Simulation summary

| Compound | Space group | Case | Theory | Remark | Result |
|---|---|---|---|---|---|
| AlGa₆BP₄Sb₄ | Cm | - | r2SCAN | - | formation energy per atom -0.22 eV atom⁻¹ |
| NbVP | P31m | - | PBEsol+DMFT | - | largest paramagnetic-state d-shell local moment at long times 0.180 μB; max. instantaneous d moment 1.852 μB |
| ZnCdMgS₃ | Cm | Ga substitutional on Cd, 16.7% Ga | r2SCAN | doubtful: the moment doesn't fit the electron count, so bands are partly filled on this k-mesh | total spin moment m_s of the cell 0.889 μB; maximum local spin moment 0.241 μB |
| IrPTe | P2₁/c | (001) facet, 9.1 Å film | PBEsol | - | E_surf 1.14 J/m² |
| B₅P₂AsSb₂ | Imm2 | (010) facet, 3.4 Å film | PBEsol | - | ionization energy 5.15 eV |
| AlCu₇ | Fm3̄m | neutral antisite Cu on the Al sublattice, 32-atom cell | r2SCAN | - | electronic density of states near the Fermi level (within about 0.4 eV) 0.283 states/eV per atom |
| Al₃AuSc₂ | R3̄m | Pd substitutional on Au, 1 in 8 | PET-OMat-S (machine-learned potential) | - | substitutional energy -0.56 eV |
| Ru₃HfSc₂ | P4/mmm | (101) facet, 9.1 Å film | r2SCAN | - | E_surf 2.48 J/m² |
| Y₃Ge₂Si₂ | C2/m | - | PBEsol | - | formation energy per atom -0.84 eV atom⁻¹ |
| MgLiCsS₂ | C2/m | Te substitutional on S (5-fold site), 1 in 12 | r2SCAN | - | substitutional energy 1.49 eV |
| Ag₁₆SiGe | C2/m | - | HSE06 | - | calculated VBM–CBM gap 0.00 eV |
| Ru2B3 | P63/mmc | Fe substituting for Ru, 1 in 16 | r2SCAN | - | a-axis length 2.901 angstrom; c 12.71 angstrom; average bond length at the dopant site (7 nearest neighbors) 2.117 angstrom; lattice volume change on a per-atom basis -0.990 % |
| Zr₃N | R3̄c | neutral N vacancy, 32-atom cell | PBEsol | - | electronic density of states near the Fermi level (within about 0.4 eV) 0.817 states/eV per atom |
| InV₄Nb | F4̄3m | neutral antisite vanadium on the In sublattice, 24-atom cell | PBEsol | - | electronic density of states near the Fermi level (within about 0.4 eV) 1.161 states/eV per atom |
| GaCoRuTa | F4̄3m | (110) facet, 8.5 Å film | AM05 | - | work function Φ 4.29 eV |
| Co4PtNi | P6/mmm | (11-20) surface, 8.0 Å film | r2SCAN | - | electronic density of states near the Fermi level (within about 0.2 eV) 0.715 states/eV per atom; spin polarisation near the Fermi level -66.61 %; maximum local spin moment 2.125 μB |